Computed values

Within HSE06+D3, GeIBr2 (C2/m, no. 12) (at 6 gigapascals) is found to have a softest optical mode frequency at q = 0 (negative if unstable) of 35.57 cm^-1.

CsRbTe2 (Pmc2_1, no. 26) (under biaxial strain of -1% in the (001) plane) was studied in DD-r2SCANH, where its computed bandgap equals 2.3 eV.

CsLi2BiBr6 (R-3, no. 148) (+1% equibiaxial strain in (10-10), other strain components zero) was studied in SevenNet-0 (machine-learned potential), where its E(ε) − E(0) equals 0.527 meV/atom and its mean biaxial stress (tension positive) equals 0.214 GPa.

Within PET-MAD-S 1.6 (machine-learned potential), Sn2Ge3S2Se3 (R3m, no. 160) (at 2 gigapascals) is found to have a softest optical mode frequency at q = 0 (negative if unstable) of 42.48 cm^-1.